Calculated properties

* bare (110)-oriented tungsten surface, surface W atom (bonded to 10 W, and to Cl and Ti of the adsorbate; level with the adsorbate-free surface's top heavy atom; one of 4 alike) beside intact adsorbed TiCl4, adsorbate coverage of 0.88 per nm²: r2SCAN+rVV10 (remark: at best metastable, as a reacted form is lower) shortest bond length W-W 2.70 Å, longest bond length W-W 3.27 Å, bond length W-Cl (to the adsorbate) 2.53 Å, bond length W-Ti (to the adsorbate) 2.70 Å